* H-terminated Si(100)-(2×1) (one H per dimer atom), C atom (in C7H10Ru; bonded to 2 H and 2 C) of the adsorbed product of the step Si-H* + Ru(EtCp)(dmpd) → Si-Ru(EtCp)* + Hdmpd (dmpd = 2,4-dimethylpentadienyl), surface coverage 0.85 nm⁻²: PBEsol ΔSCF on r2SCAN+rVV10 geometries (remark: its lab check passed, but had no case like this; the product may have lower forms) binding energy E_b of the carbon 1s level with respect to the vacuum level of the surface without adsorbates (calibrated to one measured line) 290.16 eV
* amorphous MoO3, OH coverage 4.1 nm⁻² (native MoOx model), reaction O-H* + Hf(NEtMe)4 → O-Hf(NEtMe)3* + HNEtMe (Hf(NEtMe)4 = tetrakis(ethylmethylamido)hafnium), 1.46 nm² surface unit cell: r2SCAN+rVV10 (remark: one patch of a glass that a learned potential made) newly formed Hf-O bond length in the product 2.06 angstrom